Formula & Space group & Case & Theory & Result \\
\hline
PbGe2I6 & P-31m & point defect H_i & the study of a defect in DD-RSH-CAM (with r2SCAN+rVV10's lattice and size correction) & Hi donor transition level below the CBM, calculated with DD-RSH-CAM 1.67 eV; defect acceptor ionization energy EA − EV from DD-RSH-CAM 1.33 eV; deepest defect level from the nearest band edge (DD-RSH-CAM) 1.33 eV; E_f(H_i⁺) at the VBM (DD-RSH-CAM, relative to H2 gas) 0.46 eV \\
ZrTi4N6 & Cmcm & (130) surface & r2SCAN meta-GGA & electron work function 3.10 eV \\